Relaxed structures from a DFT study of Zn on Al's site at the As core of the 90° Shockley partial in AlAs (F-43m)

They can include metastable forms and reference structures, such as a clean host or a free molecule. Learned potentials proposed many of the starting structures, and made any amorphous part.

The defect in the dipole's cell (Al287As288Zn, charge -1), relaxed in r2SCAN:
576
Lattice="19.6482 -19.728 0.0167 22.0094 19.728 -0.0284 0 0 16.0645" pbc="T T T"
Al 22.733 -16.021 0.011
As 15.679 -13.556 0.011
Al 18.008 -12.732 0.01
As 10.99 -10.261 0.023
As 17.978 -10.269 0.008
Al 20.304 -9.449 0.005
As 20.338 -6.987 0.008
Al 22.66 -6.163 0.002
Al 29.558 -6.236 0.003
Al 8.611 -6.12 0.017
As 29.599 -3.756 0.009
As 8.518 -3.665 0.018
As 22.797 -3.697 0
Al 3.813 -2.86 0.01
Al 18.217 -2.87 0
Al 1.098 0.418 0.013
Al 7.93 0.406 0.038
As 35.472 2.833 0.011
As 21.201 2.875 -0.005
Al 23.529 3.714 -0.007
Al 37.797 3.71 -0.014
Al 16.69 3.756 -0.002
As 30.652 6.123 0.04
As 16.755 6.198 0.006
As 23.638 6.174 -0.001
Al 19.05 7.002 0
Al 25.966 6.992 0.006
Al 32.989 6.977 0.005
As 12.156 9.412 -0.01
As 19.067 9.454 0.006
As 26.001 9.456 0.001
Al 14.452 10.215 0.03
Al 21.365 10.283 -0.003
Al 28.327 10.284 0.012
As 21.324 12.743 -0.008
As 28.3 12.749 -0.005
Al 16.719 13.478 0
Al 23.629 13.569 -0.011
As 23.511 16.029 -0.024
Al 18.878 16.827 -0.023
As 3.435 -0.415 0.071
Al 30.636 3.639 0.101
As 14.437 12.662 0.077
Al 31.913 -3.033 0.222
Al 13.98 0.614 0.25
As 32.474 -0.618 0.743
Al 11.654 0.606 1.358
As 34.775 -0.62 1.75
As 12.261 -3.574 1.858
As 28.851 -0.475 1.942
Al 24.38 0.426 1.932
As 10.97 2.93 1.919
As 16.976 -16.842 2.014
Al 19.291 -16.013 2.017
As 19.174 -13.556 2.015
As 26.067 -13.524 1.989
Al 14.479 -12.758 2.02
Al 21.489 -12.734 2.013
As 14.476 -10.276 2.014
As 21.454 -10.276 2.011
As 28.338 -10.275 1.994
Al 30.657 -9.526 2.007
Al 9.829 -9.394 2.035
Al 16.814 -9.446 2.017
Al 23.764 -9.448 2.008
As 30.641 -7.092 2.02
As 16.856 -6.977 2.021
As 23.791 -6.991 2.008
As 9.842 -6.902 2.023
Al 19.195 -6.16 2.016
Al 26.107 -6.191 1.998
Al 12.193 -6.057 1.953
As 5.03 -3.667 2.026
As 19.335 -3.697 2.019
As 26.199 -3.724 1.999
Al 35.144 -3.055 2.017
Al 21.677 -2.861 2.003
Al 28.508 -2.942 2.008
Al 14.707 -2.816 1.985
As 22.028 -0.409 1.987
Al 17.551 0.408 2.031
Al 39.317 0.432 1.969
As 4.227 2.872 1.999
As 17.772 2.869 2.006
As 24.699 2.879 1.992
Al 34.195 3.588 2.021
Al 20.073 3.704 2.007
Al 27.063 3.685 2.003
Al 6.492 3.758 1.962
Al 13.238 3.791 1.971
As 34.149 6.086 2.004
As 13.299 6.224 2.007
As 20.181 6.164 2.009
As 27.143 6.155 2.01
Al 8.718 7.014 1.955
Al 15.604 6.985 2.015
Al 22.488 7 2.008
As 15.614 9.428 2.032
As 22.523 9.463 2.007
As 29.516 9.453 2.022
Al 17.906 10.25 2.016
Al 24.839 10.293 2.008
As 17.872 12.705 2.018
As 24.811 12.757 2
Al 20.157 13.546 2.003
Al 27.132 13.598 2.004
As 20.036 16.006 1.987
Al 22.322 16.85 1.983
As 21.986 19.305 1.985
Al 32.931 -6.318 2.122
Al 7.357 -2.788 2.059
As 15.276 -0.422 2.062
Al 4.643 0.426 2.054
Al 29.487 6.967 2.051
As 7.023 -0.341 2.178
As 31.765 2.783 2.155
As 32.887 -3.877 2.264
Al 31.08 0.407 2.478
As 11.798 -0.387 3.675
Al 11.205 -2.757 3.928
As 38.112 -0.424 3.919
Al 27.707 0.413 3.898
Al 35.732 0.414 3.887
Al 9.868 3.785 3.949
As 20.442 -16.85 4.024
Al 22.746 -16.021 4.027
As 15.677 -13.564 4.023
As 22.631 -13.566 4.021
Al 18.006 -12.738 4.022
Al 24.932 -12.74 4.014
As 10.991 -10.272 4.035
As 17.981 -10.276 4.02
As 24.887 -10.289 4.015
Al 20.306 -9.455 4.018
Al 27.194 -9.494 4.008
Al 13.317 -9.398 4.014
As 27.185 -7.054 4.015
As 20.345 -6.994 4.017
As 13.337 -6.908 3.994
Al 29.504 -6.346 4.024
Al 22.665 -6.164 4.014
Al 15.698 -6.121 4.026
Al 8.685 -6.002 4.035
As 29.488 -3.922 4.008
As 36.28 -3.776 4.048
As 15.805 -3.655 4.036
As 22.791 -3.703 4.01
As 8.715 -3.487 4.039
Al 3.792 -2.87 4.024
Al 18.19 -2.852 4.023
Al 25.112 -2.883 4.005
As 3.442 -0.418 4.016
As 25.405 -0.423 3.976
Al 1.122 0.424 3.998
Al 14.096 0.389 4.037
Al 20.926 0.421 4.027
As 28.215 2.841 4.033
As 14.328 2.859 3.964
As 21.214 2.876 4.012
As 35.45 2.859 4.009
As 7.565 3.014 3.997
Al 16.625 3.684 4.006
Al 23.542 3.711 4.004
Al 37.793 3.701 3.987
As 16.725 6.143 4.02
As 9.858 6.229 3.959
As 23.651 6.177 4.011
Al 12.158 7.013 4.008
Al 19.026 6.97 4.016
Al 25.979 7.006 4.014
Al 32.991 6.964 4.019
As 12.15 9.448 4.017
As 19.056 9.427 4.018
As 26.024 9.479 4.012
Al 14.463 10.203 4.047
Al 21.355 10.268 4.015
Al 28.354 10.326 4.022
As 21.319 12.729 4.009
As 28.361 12.812 4.008
Al 16.719 13.493 4.033
Al 23.622 13.56 4.006
As 23.497 16.018 3.993
Al 18.876 16.848 3.986
As 18.584 -0.41 4.08
As 30.648 6.112 4.083
As 14.448 12.64 4.092
Al 30.622 3.628 4.152
Al 31.7 -3.054 4.27
Al 8.047 0.615 4.271
As 31.188 -0.629 4.803
Al 10.368 0.604 5.381
As 28.876 -0.622 5.781
As 34.804 -0.484 5.928
Al 39.297 0.421 5.937
As 10.98 2.935 5.936
As 16.956 -16.851 6.025
Al 19.278 -16.024 6.03
As 19.166 -13.564 6.032
As 26.065 -13.523 6.038
Al 14.513 -12.72 6.031
Al 21.482 -12.743 6.031
As 21.445 -10.284 6.029
As 28.34 -10.275 6.02
As 14.491 -10.25 6.019
Al 23.756 -9.458 6.024
Al 30.652 -9.504 6.046
Al 9.83 -9.398 6.042
Al 16.828 -9.438 6.026
As 30.638 -7.066 6.05
As 16.868 -6.977 6.02
As 23.776 -7.004 6.025
As 9.841 -6.906 6.039
Al 19.204 -6.16 6.023
Al 26.092 -6.22 6.033
Al 12.191 -6.057 6.022
As 26.16 -3.764 6.023
As 5.007 -3.698 6.024
As 19.343 -3.702 6.019
As 12.251 -3.571 6.023
Al 28.472 -3.048 6.014
Al 35.119 -2.953 6.039
Al 21.684 -2.867 6.021
Al 7.322 -2.805 6.03
As 22.044 -0.418 6.027
Al 24.362 0.438 6.005
As 4.217 2.877 6.025
As 17.748 2.864 6.02
As 24.683 2.889 6.019
Al 13.27 3.722 5.98
Al 20.063 3.693 6.016
Al 27.034 3.709 6.018
Al 6.492 3.758 6.03
As 13.293 6.171 6
As 20.174 6.156 6.023
As 27.134 6.173 6.028
As 34.196 6.163 6.026
Al 8.72 7.009 5.981
Al 15.594 6.968 6.03
Al 22.485 6.99 6.019
As 22.519 9.452 6.021
As 29.511 9.468 6.036
Al 17.907 10.234 6.027
Al 24.835 10.28 6.02
As 17.881 12.686 6.026
As 24.801 12.742 6.013
Al 20.159 13.551 6.014
Al 27.12 13.575 6.011
As 20.036 16.016 5.997
Al 22.324 16.858 5.999
As 22.002 19.317 5.973
Al 32.94 -6.31 6.114
Al 14.667 -2.793 6.063
As 6.748 -0.408 6.103
Al 4.475 0.416 6.063
Al 17.383 0.417 6.073
Al 34.273 3.697 6.052
Al 29.476 6.989 6.066
As 15.611 9.414 6.052
As 32.904 -3.865 6.2
As 14.997 -0.349 6.186
As 31.942 2.833 6.175
Al 32.589 0.448 6.494
As 10.222 -0.404 7.681
Al 10.839 -2.782 7.936
Al 27.946 0.423 7.916
Al 35.956 0.395 7.89
As 20.432 -16.853 8.041
Al 22.733 -16.021 8.044
As 15.679 -13.556 8.042
As 22.634 -13.56 8.039
Al 18.007 -12.732 8.042
Al 24.926 -12.696 8.033
As 17.978 -10.269 8.039
As 24.9 -10.249 8.034
Al 27.216 -9.451 8.034
Al 13.326 -9.424 8.032
Al 20.303 -9.45 8.038
As 13.368 -6.951 8.009
As 20.337 -6.987 8.035
As 27.233 -6.998 8.041
Al 22.659 -6.163 8.034
Al 8.611 -6.12 8.05
Al 15.72 -6.146 8.032
As 36.275 -3.801 8.026
As 8.518 -3.665 8.05
As 15.855 -3.691 8.027
As 22.797 -3.697 8.031
Al 3.813 -2.86 8.042
Al 18.217 -2.87 8.033
Al 25.125 -2.872 8.031
As 18.588 -0.427 8.026
As 25.565 -0.419 7.953
As 38.261 -0.435 7.975
Al 1.098 0.418 8.045
Al 20.907 0.422 8.015
As 35.472 2.832 8.043
As 7.629 2.879 8.011
As 21.201 2.875 8.028
As 28.245 2.866 8.003
As 14.406 3.012 8.016
Al 23.529 3.714 8.027
Al 37.797 3.709 8.018
Al 9.885 3.769 7.951
Al 16.689 3.756 8.031
As 9.854 6.21 7.984
As 16.755 6.198 8.04
As 23.638 6.174 8.032
Al 12.163 6.978 8.008
Al 19.05 7.002 8.034
Al 25.966 6.992 8.038
Al 32.989 6.977 8.037
As 12.156 9.41 8.02
As 19.067 9.454 8.04
As 26.001 9.456 8.034
Al 21.365 10.283 8.03
Al 28.327 10.284 8.045
As 21.324 12.743 8.026
As 28.3 12.749 8.027
Al 16.719 13.476 8.027
Al 23.629 13.569 8.022
As 23.511 16.028 8.009
Al 18.878 16.827 8.01
As 10.99 -10.262 8.055
Al 29.557 -6.235 8.075
As 29.598 -3.755 8.059
As 3.435 -0.415 8.103
Al 7.931 0.405 8.07
Al 30.636 3.637 8.133
As 30.653 6.121 8.071
Al 14.452 10.214 8.059
As 14.437 12.66 8.105
Al 31.912 -3.034 8.272
Al 13.98 0.614 8.283
As 32.472 -0.617 8.781
Al 11.653 0.607 9.392
As 34.775 -0.623 9.783
As 12.261 -3.574 9.89
As 16.974 -16.843 10.046
Al 19.289 -16.014 10.05
As 19.173 -13.557 10.048
As 26.067 -13.525 10.023
Al 21.487 -12.735 10.046
As 14.476 -10.276 10.046
As 21.451 -10.278 10.042
As 28.341 -10.272 10.035
Al 30.656 -9.497 10.033
Al 16.815 -9.446 10.049
Al 23.761 -9.447 10.046
As 23.783 -6.991 10.035
Al 19.197 -6.161 10.047
Al 12.194 -6.057 9.985
As 26.205 -3.73 10.032
Al 21.679 -2.864 10.037
Al 14.707 -2.815 10.018
As 28.852 -0.469 9.971
As 22.03 -0.411 10.019
Al 24.382 0.425 9.968
Al 39.316 0.432 10.002
As 4.227 2.871 10.031
As 10.97 2.932 9.953
As 17.772 2.869 10.04
As 24.7 2.878 10.024
Al 20.073 3.705 10.041
Al 27.065 3.684 10.036
Al 6.491 3.758 9.995
Al 13.236 3.796 10.003
As 34.149 6.087 10.036
As 13.295 6.229 10.039
As 20.18 6.164 10.042
As 27.143 6.155 10.042
Al 8.716 7.022 9.99
Al 15.601 6.989 10.047
Al 22.488 7 10.041
As 22.522 9.463 10.04
Al 17.901 10.252 10.048
Al 24.838 10.293 10.041
As 24.81 12.757 10.033
Al 20.152 13.546 10.035
Al 27.131 13.597 10.037
As 20.035 16.006 10.02
Al 22.321 16.849 10.015
As 21.985 19.304 10.016
Al 14.479 -12.758 10.052
Al 9.829 -9.394 10.067
As 30.639 -7.091 10.05
As 16.857 -6.977 10.053
As 9.842 -6.902 10.056
Al 32.906 -6.329 10.148
Al 26.105 -6.202 10.064
As 5.03 -3.667 10.058
As 19.336 -3.697 10.051
Al 35.137 -3.06 10.051
Al 28.518 -2.94 10.08
Al 7.357 -2.788 10.092
As 15.276 -0.422 10.096
Al 4.643 0.426 10.086
Al 17.551 0.408 10.065
Al 34.194 3.589 10.054
Al 29.488 6.967 10.083
As 15.609 9.431 10.066
As 29.516 9.453 10.054
As 17.865 12.706 10.05
As 7.023 -0.341 10.21
As 31.766 2.786 10.187
As 32.886 -3.883 10.304
Al 31.077 0.412 10.516
As 11.798 -0.387 11.708
Al 27.712 0.415 11.932
Al 35.731 0.413 11.919
Al 24.927 -12.742 12.046
As 24.883 -10.298 12.048
Al 27.18 -9.465 12.04
Al 13.318 -9.397 12.047
As 27.188 -7.053 12.047
As 20.344 -6.995 12.049
As 13.338 -6.908 12.026
Al 22.665 -6.168 12.046
As 29.488 -3.95 12.035
As 22.794 -3.706 12.042
Al 25.119 -2.889 12.037
Al 11.205 -2.757 11.96
As 3.441 -0.419 12.049
As 25.41 -0.426 12.008
As 38.111 -0.424 11.952
Al 1.121 0.422 12.03
As 14.327 2.863 11.996
As 21.215 2.875 12.044
As 35.449 2.859 12.041
As 7.565 3.014 12.029
Al 16.624 3.687 12.039
Al 23.543 3.71 12.036
Al 37.792 3.701 12.019
Al 9.867 3.789 11.982
As 9.858 6.231 11.991
As 23.652 6.176 12.043
Al 12.154 7.027 12.04
Al 19.023 6.972 12.048
Al 25.979 7.005 12.047
As 12.141 9.457 12.049
As 26.024 9.478 12.045
Al 21.352 10.269 12.047
As 21.315 12.729 12.042
As 28.361 12.812 12.04
Al 23.619 13.56 12.038
As 23.496 16.018 12.025
Al 18.873 16.847 12.018
As 20.44 -16.853 12.056
Al 22.743 -16.024 12.059
As 15.677 -13.565 12.055
As 22.627 -13.571 12.053
Al 18.006 -12.739 12.054
As 10.992 -10.271 12.068
As 17.98 -10.277 12.052
Al 20.305 -9.455 12.051
Zn 29.5 -6.374 12.054
Al 15.7 -6.121 12.059
Al 8.685 -6.002 12.067
As 36.28 -3.776 12.081
As 15.806 -3.655 12.068
As 8.715 -3.487 12.071
Al 3.791 -2.87 12.057
Al 18.192 -2.853 12.055
As 18.585 -0.411 12.112
Al 14.095 0.392 12.07
Al 20.928 0.42 12.059
As 28.216 2.844 12.066
As 16.722 6.146 12.053
As 30.649 6.114 12.115
Al 32.991 6.966 12.051
As 19.052 9.429 12.051
Al 14.451 10.212 12.08
Al 28.354 10.325 12.054
As 14.437 12.645 12.124
Al 16.706 13.492 12.065
Al 30.623 3.63 12.184
Al 31.666 -3.058 12.299
Al 8.047 0.615 12.303
As 31.19 -0.622 12.839
Al 10.368 0.604 13.414
As 28.88 -0.616 13.817
As 28.342 -10.27 14.043
Al 23.753 -9.457 14.05
Al 26.091 -6.232 14.031
Al 28.481 -3.05 14.005
As 34.803 -0.482 13.961
Al 24.365 0.436 14.035
Al 39.297 0.42 13.968
As 10.98 2.936 13.968
Al 13.268 3.727 14.012
Al 20.063 3.693 14.047
As 13.29 6.177 14.032
Al 8.719 7.019 14.01
As 24.801 12.741 14.044
Al 20.153 13.551 14.047
Al 27.12 13.575 14.042
As 20.035 16.015 14.029
Al 22.323 16.857 14.031
As 22.001 19.316 14.006
As 16.955 -16.852 14.057
Al 19.277 -16.025 14.062
As 19.165 -13.565 14.065
As 26.065 -13.524 14.069
Al 14.514 -12.719 14.063
Al 21.481 -12.744 14.062
As 21.443 -10.285 14.062
As 14.492 -10.249 14.051
Al 30.651 -9.474 14.083
Al 9.83 -9.398 14.075
Al 16.829 -9.438 14.059
As 30.638 -7.063 14.081
As 16.87 -6.977 14.053
As 23.769 -7.004 14.062
As 9.842 -6.906 14.071
Al 19.207 -6.161 14.056
Al 12.191 -6.057 14.054
As 26.166 -3.77 14.054
As 5.007 -3.698 14.056
As 19.345 -3.703 14.052
As 12.252 -3.571 14.055
Al 35.111 -2.953 14.068
Al 21.686 -2.869 14.051
Al 7.322 -2.805 14.062
Al 14.668 -2.793 14.094
As 6.748 -0.408 14.135
As 22.046 -0.419 14.059
Al 4.475 0.416 14.095
Al 17.383 0.417 14.104
As 4.217 2.876 14.057
As 17.748 2.865 14.051
As 24.685 2.888 14.052
Al 27.036 3.708 14.052
Al 34.274 3.7 14.085
Al 6.491 3.758 14.062
As 20.174 6.156 14.054
As 27.134 6.173 14.061
As 34.197 6.166 14.058
Al 15.59 6.972 14.062
Al 22.485 6.99 14.05
Al 29.476 6.99 14.098
As 15.605 9.418 14.083
As 22.519 9.452 14.053
As 29.511 9.469 14.068
Al 17.902 10.236 14.06
Al 24.835 10.279 14.052
As 17.874 12.687 14.059
Al 32.915 -6.319 14.152
As 32.901 -3.867 14.222
As 14.997 -0.348 14.217
As 31.945 2.841 14.209
Al 32.589 0.456 14.522
As 10.222 -0.404 15.713
Al 27.95 0.421 15.943
Al 35.957 0.396 15.92
Al 27.216 -9.45 16.049
As 13.368 -6.951 16.041
Al 25.126 -2.871 16.048
Al 10.839 -2.782 15.969
As 25.566 -0.418 15.986
As 38.262 -0.435 16.008
Al 20.907 0.422 16.045
As 7.629 2.879 16.043
As 28.245 2.865 16.04
As 14.406 3.012 16.047
Al 9.885 3.769 15.983
As 9.854 6.21 16.013
Al 12.163 6.979 16.045
As 20.432 -16.853 16.073
As 22.634 -13.56 16.071
Al 24.926 -12.696 16.061
As 24.901 -10.249 16.062
Al 13.326 -9.424 16.065
As 27.233 -6.998 16.059
Al 15.72 -6.146 16.064
As 36.274 -3.8 16.055
As 15.855 -3.691 16.059
As 18.588 -0.427 16.058
